Calculated properties

formula, system, method, remark, In(5p) character of the attached electron's orbital after anion fragmentation [%], In(5s) character of the attached electron's orbital after anion fragmentation [%], C(2p) character of the attached electron's orbital after anion fragmentation [%], H(1s) character of the attached electron's orbital after anion fragmentation [%], C(2s) character of the attached electron's orbital after anion fragmentation [%], fraction of the fragmented anion's excess-electron orbital lying outside the occupied free-atom shells [%]
gaseous InMe3(NMe3), name: trimethyl(trimethylamine)indium, ωB97M-V//ωB97X-D3(BJ), the ion is at best metastable, 49, 19, 10, 6, 4, 11